DFT results

When Pd2Au3CuSn6 (#12) is calculated with HSE06, the calculated VBM–CBM gap is 0.00 eV.

When Re_Zn in ilmenite-type zinc metagermanate (#148) (1 in 8) is calculated with PBE0-1/3 (remark: doubtful), the calculated max. energy gap near E_F is 3.414 eV.

When a (111) slab of VCr (#227) (13.3 Å film) is calculated with HSE06, the calculated VBM–CBM gap is 0.00 eV.

When V_Zn⁰ (site 1 of 2) in PtCu3Zn4 (#51) (32-atom cell, from the pure elements) is calculated with r2SCAN, the E_f is 1.31 eV.

When RbBeI3 (#12) is calculated with PET-OMAD-S (machine-learned potential), the K_0 is 9 GPa.

When BaAgNiF6 (#5) is calculated with LDA, the maximum spin magnetic moment on a single atom is 1.030 Bohr magnetons.

We ran r2SCAN on Fe8Pt7Sb (#69) (close pair) and found that its density of states N(E) averaged over approximately E_F ± 0.4 eV is 0.541 states/eV per atom, its degree of spin polarisation around E_F is -47.28 %, its net spin magnetization integrated over the cell is 54.19 Bohr magnetons, its maximum spin magnetic moment on a single atom is 3.234 Bohr magnetons and its E(pair) − E(isolated defects) is 0.425 eV.

We ran r²SCAN+SOC on a (11-20) slab of Ta2VC2 (#166) (9.2 Å film) (remark: doubtful: it includes the strain energy of another functional's geometry) and found that its specific surface energy is 3.57 J/m².